Computed values

gas-phase dissociative electron attachment e⁻ + HfF(NMe2)2 → Hf(NMe2)2 + F⁻
functional: r2SCAN-D4//ωB97X-D3(BJ)
remark: not checked against measurements
thermodynamic threshold energy at 0 K: 3.84 eV

gas-phase ion-pair formation e⁻ + MoCp(allyl) → Mo(allyl)⁺ + Cp⁻ + e⁻
functional: r2SCAN-D4//ωB97X-D3(BJ)
remark: not checked against measurements; a ground state's spin is unsure
thermodynamic threshold energy at 0 K: 8.34 eV

the gas-phase ion-pair formation e⁻ + PtCl(CO) → Pt(CO)⁺ + Cl⁻ + e⁻
functional: CCSD(T)//ωB97X-D3(BJ)
remark: not checked against measurements
thermodynamic threshold energy at 0 K: 8.75 eV

gas-phase ion-pair production with cation rearrangement (e⁻ + Ti(GeH₃)Cl₃ → Ti(GeH₃)Cl₂⁺ + Cl⁻ + e⁻)
functional: ωB97M-V//ωB97X-D3(BJ)
remark: not checked against measurements; a ground state's spin is unsure
thermodynamic threshold energy at 0 K: 8.42 eV

gas-phase dissociative electron attachment e⁻ + B(iPr)Cl2 → BCl2 + iPr⁻
functional: CCSD(T)//ωB97X-D3(BJ)
remark: not checked against measurements
thermodynamic threshold energy at 0 K: 4.47 eV

gas-phase dissociative electron attachment e⁻ + GaMeF → GaMe + F⁻
functional: CCSD(T)//ωB97X-D3(BJ)
remark: not checked against measurements
thermodynamic threshold energy at 0 K: 0.66 eV

the gas-phase dissociative electron attachment e⁻ + PbCl3 → PbCl2 + Cl⁻
functional: PBE0-D3(BJ)//ωB97X-D3(BJ)
remark: not checked against measurements
thermodynamic threshold energy at 0 K: -2.34 eV

the gas-phase dissociative ionization e⁻ + SnCl2Br2 → SnClBr2⁺ + Cl + 2 e⁻
functional: ωB97M-V//ωB97X-D3(BJ)
remark: not checked against measurements
thermodynamic threshold energy at 0 K: 11.89 eV